Computed values

We ran PBEsol on HSE06 geometries on a lithium–silicon defect pair (LiAl–SiAl) in wurtzite aluminium nitride (P63mc) (charge 0, spin 1/2, about C1 symmetry, nucleus: Li with 4 N at 1.93 to 2.36 Å, part of the defect, 2.36 Å from the atom with the most spin) and found that its isotropic ⁷Li hyperfine coupling a is -0.55 MHz, its axial ⁷Li hyperfine coupling b (A∥ = a + 2b) is 1.72 MHz, its quadrupole coupling eQVzz/h of ⁷Li is -0.32 MHz and its net spin on the atom (in its Voronoi cell) is 0.021 electrons.